Simulation summary

ωB97M-V/SMD//B3LYP-D4 with no outer waters run on [YCl(OH)(H2O)6]⁺ dissolved in water, dodecahedral, singlet finished: Wiberg index W_Y–Cl = 0.50, Y-OH bond order (Wiberg) = 0.68, minimum Y–water Wiberg bond order = 0.26, WBI_max(Y–OH₂) = 0.30